According to r2SCAN, Ca4Ir7Sb6 (Im-3m) has a nearest neighbours (Ir–Sb) of 2.70 Å and a nearest neighbours (Ca–Ir) of 3.09 Å. According to r²SCAN+rVV10, Sn2PoS6 (P-31m, No. 162) has a nearest neighbours (Sn–S) of 2.58 Å and a nearest neighbours (Po–S) of 2.73 Å. At the r2SCAN level, LaPt2Al3 (P6/mmm) shows a nearest neighbours (Pt–Al) of 2.64 Å and a nearest neighbours (La–Pt) of 3.20 Å. At the r2SCAN level, Tl2Ag3P3O12 (C2/c, No. 15) shows a nearest neighbours (P–O) of 1.52 Å, a nearest neighbours (Tl–O) of 2.17 Å and a nearest neighbours (Ag–O) of 2.43 Å.